The (110) surface of TiWRu2 (P4/mmm) (10.4 Å film) was studied in PBEsol, where its electron work function equals 4.67 eV. Within RPBE, a C54 TiGe₂(100) slab (film 5.1 angstroms in thickness) is found to have an electron work function of 4.52 eV. Within PBE, a HfNb₂CN₂(001) slab (Immm) (film 9.4 angstroms in thickness) is found to have an electron work function of 3.19 eV. a TaNbP₂(010) slab (Pmm2) (film 5.0 angstroms in thickness) was studied in PBEsol, where its electron work function equals 4.70 eV.